{"formula": "tetragonal Pd2SrAs2", "sg": "I4/mmm, tetragonal", "case": "same cell size and shape as SrCo2As2", "xc": "PBEsol", "density of states within about 0.2 eV of the Fermi energy [states/eV per atom]": 0.846}